Calculated properties

Q: What does DFT (r2SCAN) give for SrCu2SiSe4 (space group I222)?
A: The distance to the next valence band is 1.42 eV.

Task: estimate the DFT (r2SCAN) result for Fr2TlLuF6 (space group Fm-3m).
Answer: distance to the next valence band 0.83 eV

Task: estimate the DFT (r2SCAN) result for Mg1 O6 Si2 Sr1 (space group No. 15).
Answer: distance to the next valence band 0.00 eV

Q: What does r2SCAN+rVV10 give for C8H12N2O8Zn (space group No. 14)?
A: The distance to the next valence band is 0.00 eV.

Task: estimate the r2SCAN+rVV10 result for Ba2 Ca3 Sb4 (space group No. 14).
Answer: distance to the next valence band 0.00 eV

Task: estimate the r2SCAN+rVV10 result for SnBr4 (space group P21/c).
Answer: distance to the next valence band 0.00 eV

Task: estimate the r2SCAN+rVV10 result for Ba4PSe2Cl (space group P2/m).
Answer: distance to the next valence band 0.10 eV

Task: estimate the r2SCAN+rVV10 result for As2 F14 H2 Hg1 (space group No. 2).
Answer: distance to the next valence band 0.05 eV

Q: What does r2SCAN+rVV10 give for Br12 Ca1 Cd3 Cs4 (space group No. 229)?
A: The distance to the next valence band is 0.00 eV.

Q: What does DFT (r2SCAN) give for F6 O1 Zn4 (space group No. 137)?
A: The distance to the next valence band is 0.00 eV.

Q: What does DFT (r2SCAN) give for dolomite CaMg(CO3)2 (space group R-3)?
A: The distance to the next valence band is 0.01 eV.

Task: estimate the DFT (r2SCAN) result for Bi4 I2 O5 (space group No. 4).
Answer: distance to the next valence band 0.00 eV

Q: What does r2SCAN+rVV10 give for Rb2PrErTe4 (space group P2/m)?
A: The distance to the next valence band is 0.00 eV.

Q: What does DFT (r2SCAN) give for syngenite (K2Ca(SO4)2·H2O)?
A: The distance to the next valence band is 0.00 eV.

Q: What does DFT (r2SCAN) give for Sm2ReO5 (space group P4/n)?
A: The distance to the next valence band is 0.00 eV.

Q: What does r2SCAN+rVV10 give for Cl8 Hg1 Na3 Tl3 (space group No. 166)?
A: The distance to the next valence band is 0.24 eV.

Q: What does r2SCAN+rVV10 give for K6OBr4 (space group R-3c)?
A: The distance to the next valence band is 0.00 eV.

Q: What does r2SCAN+rVV10 give for C7H13IO5 (space group No. 5)?
A: The distance to the next valence band is 0.09 eV.

Q: What does r2SCAN+rVV10 give for Cs3SiS3 (space group C2/m)?
A: The distance to the next valence band is 0.38 eV.

Q: What does r2SCAN+rVV10 give for Cs3Ca2PaS6 (space group C2/m)?
A: The distance to the next valence band is 0.04 eV.

Q: What does DFT (r2SCAN) give for Ir1 Na1 O6 Rb2 (space group No. 225)?
A: The distance to the next valence band is 0.00 eV.

Task: estimate the r2SCAN+rVV10 result for FrAsSe3 (space group P21).
Answer: distance to the next valence band 0.03 eV

Q: What does DFT (r2SCAN) give for Hf1 O4 Ti1 (space group No. 2)?
A: The distance to the next valence band is 0.02 eV.

Q: What does DFT (r2SCAN) give for Ba1 Fr2 O6 P2 (space group No. 166)?
A: The distance to the next valence band is 0.53 eV.

Task: estimate the DFT (r2SCAN) result for Ag1 Ge2 S6 Y1 (space group No. 15).
Answer: distance to the next valence band 0.08 eV

Q: What does DFT (r2SCAN) give for Ac1 I1 Mg1 O6 (space group No. 149)?
A: The distance to the next valence band is 0.03 eV.

Q: What does DFT (r2SCAN) give for Cs3AcV2O8 (space group P-3m1)?
A: The distance to the next valence band is 0.00 eV.

Q: What does DFT (r2SCAN) give for hexagonal CaAl2O4?
A: The distance to the next valence band is 0.03 eV.

Task: estimate the r2SCAN+rVV10 result for C21H34O4SSi (space group No. 1).
Answer: distance to the next valence band 0.04 eV

Q: What does DFT (r2SCAN) give for Ba1 Na2 O1 S1 (space group No. 63)?
A: The distance to the next valence band is 0.00 eV.

Task: estimate the r2SCAN+rVV10 result for C16H9ClO4 (space group No. 2).
Answer: distance to the next valence band 0.09 eV

Task: estimate the DFT (r2SCAN) result for O1 Se1 Zr1 (space group No. 198).
Answer: distance to the next valence band 0.00 eV